Task: estimate the DFT-PBEsol result for CrB-type CoY.
Answer: formation energy -0.2 eV per atom

Q: What does DFT-r2SCAN give for Al4InP2Sb3 (Imm2) (+0.75% uniaxial strain along [001])?
A: The mh* (harmonic average over directions) is 0.232 m0, the total energy per atom referenced to zero strain is 0.304 meV/atom and the axial stress under uniaxial loading (tensile positive) is 0.497 GPa.

Task: estimate the DFT-r2SCAN result for HgN4H8Cl2 (C2/m) (keeping the ZnN4H8Cl2 lattice).
Answer: photon energy at which the absorption coefficient reaches 10 μm⁻¹ 5.051 eV, R(589 nm) 9.913 %, n(589 nm) 1.919, extinction coefficient at 589 nm 0.000, n(193 nm) 2.322 and extinction coefficient at 193 nm 0.725

Q: What does DFT-PBEsol give for In3Al3P2N3Sb (Pmm2) (+1% (100) biaxial strain)?
A: The density of electronic states g(E) within roughly 0.4 eV on either side of the Fermi level is 0.262 states/eV per atom, the total energy per atom referenced to zero strain is 1.439 meV/atom and the mean in-plane stress (negative in compression) is 1.410 GPa.

Task: estimate the HSEsol result for VMoS2Se2 (P-6m2).
Answer: largest on-site spin moment 1.163 Bohr magnetons

Q: What does mBJ give for tetragonal CHN (I4mm) (under 0.5 GPa pressure)?
A: The theoretical band gap is 7.8 eV.

Task: estimate the DFT-r2SCAN result for Al4Ga2P3Sb3 (P-4m2) (-1.2% (001) biaxial strain).
Answer: mh* (harmonic average over directions) 0.216 m0, total energy per atom referenced to zero strain 2.584 meV/atom and mean in-plane stress (negative in compression) -1.399 GPa

Task: estimate the SOGGA11 result for Sn3Ge3Se5Te (P4mm) (-0.8% biaxial strain in the (001) plane).
Answer: total energy per atom referenced to zero strain 2.389 meV/atom and mean in-plane stress (negative in compression) -1.738 GPa

Q: What does DFT-r2SCAN give for Ir3Pt2Al5 (P4/mmm) (-2% biaxial strain in the (001) plane)?
A: The lattice constant a is 2.871 Å, the c lattice constant is 16.59 Å, the D_calc is 13.38 g/cc, the mean nearest-neighbor separation is 2.601 Å, the shortest Pt–neighbor distance in the first coordination shell is 2.658 Å and the maximum first-shell Pt–neighbour separation r_max is 3.433 Å.

Q: What does OFR2 give for Pd4Sr2Si3 (I-4m2) (remark: doubtful)?
A: The density of electronic states g(E) within roughly 0.2 eV on either side of the Fermi level is 0.678 states/eV per atom.

Task: estimate the DD-r2SCANH result for C6H5FN2S2 (P2_1/c).
Answer: theoretical minimum vertical band gap 5.401 eV

Task: estimate the DFT-PBEsol result for AlCu2Ag (Pm) (uniaxial strain ε = +2.4% along [010]).
Answer: density of electronic states g(E) within roughly 0.2 eV on either side of the Fermi level 0.278 states/eV per atom and axial stress under uniaxial loading (tensile positive) 1.137 GPa

Q: What does DFT-HSE06 give for Ta2Au (C2/m) (on the lattice of V2Au)?
A: The density of electronic states g(E) within roughly 0.2 eV on either side of the Fermi level is 0.542 states/eV per atom.

Task: estimate the SevenNet-0 (machine-learned potential) result for RhV3Ta2 (R-3m).
Answer: second-order elastic constant C44 35.26 GPa, Poisson's ratio (Voigt–Reuss–Hill average) 0.411, aggregate compressional wave velocity VP 4.935 km s⁻¹, polycrystalline shear wave velocity 1.916 km s⁻¹ and Debye temperature from elastic constants 260.3 K

Q: What does MACE-MPA-0 (machine-learned potential) give for MoTaCr2C4 (P2/m)?
A: The B0 is 284 GPa.

Q: What does PET-OMat-S (machine-learned potential) give for BaRuCoO6 (P-31m)?
A: The Voigt–Reuss–Hill shear modulus is 26.16 GPa, the E_Hill is 70.55 GPa, the second-order elastic constant C11 is 171.7 GPa, the second-order elastic constant C12 is 97.83 GPa, the second-order elastic constant C13 is 39.43 GPa and the second-order elastic constant C33 is 81.05 GPa.

Task: estimate the optB86b-vdW result for ScIr2Al (Fm-3m).
Answer: B0 206 GPa

Task: estimate the DFT-r2SCAN result for AgRbCs4O2Se (P4/mmm) (remark: doubtful).
Answer: mh* (harmonic average over directions) 1.669 m0

Q: What does TM give for Ir3Fe (Pm-3m) (remark: not the ground state; doubtful)?
A: The density of electronic states g(E) within roughly 0.2 eV on either side of the Fermi level is 1.107 states/eV per atom and the ⟨vF⟩ is 5.167 10⁵ m/s.

Q: What does DFT (LDA) give for Sn2HfFeMn (I-4m2) (remark: without LO-TO splitting)?
A: The ω_max(Γ) is 260 cm-1.

Task: estimate the DSH result for C12H12N2Se2 (P-1).
Answer: theoretical minimum vertical band gap 4.374 eV

Task: estimate the DFT-r2SCAN result for Pt4MoTa (Pmmm).
Answer: average volume per atom 15 Å³/atom

Q: What does PBEsol+DMFT give for MnFe3Pd3Ni (Pmm2) (at 8 GPa)?
A: The maximum long-time d-shell magnetic moment in the paramagnetic phase is 3.683 Bohr magnetons and the instantaneous d-shell moment (maximum over sites) is 3.816 Bohr magnetons.

Task: estimate the SevenNet-0 (machine-learned potential) result for Al2Ir3Sr (P6/mmm).
Answer: lowest ω_opt(Γ) (< 0 if imaginary) -113.9 cm-1

Q: What does SG4 give for Ta4Mo (R-3m)?
A: The lowest ω_opt(Γ) (< 0 if imaginary) is 127.8 cm-1.

Task: estimate the revM11 result for Te2Se (P6_3mc) (uniaxial strain ε = +3% along [0001]).
Answer: theoretical minimum vertical band gap 4.515 eV

Task: estimate the MACE-MPA-0 (machine-learned potential) result for Ru2MoNb3 (P4/mmm) (+1% (001) biaxial strain).
Answer: total energy per atom referenced to zero strain 3.765 meV/atom and mean in-plane stress (negative in compression) 3.722 GPa

In experiments on CdTe (cubic, F-43m), the Debye temperature is 160 K.
Q: What does r2SCAN+D3(BJ) give for cadmium telluride (CdTe) (Pnma)?
A: The Debye temperature from elastic constants is 133.2 K.

Task: estimate the DFT-HSE06 result for CuAg3Zn2Si2S8 (P1).
Answer: theoretical band gap 2.6 eV

Task: estimate the MACE-MPA-0 (machine-learned potential) result for BaSrCo4P8 (P4/mmm) (at 12 GPa).
Answer: average volume per atom 15 Å³/atom

Task: estimate the optB88-vdW result for Au3Cu3Pt2 (P2/m) (P2/m site ordering, fraction of unlike pairs = 67%).
Answer: formation energy -0.1 eV per atom

Task: estimate the PET-OMAD-S (machine-learned potential) result for Cd3AsCl3 (Pm).
Answer: lowest ω_opt(Γ) (< 0 if imaginary) 31.35 cm-1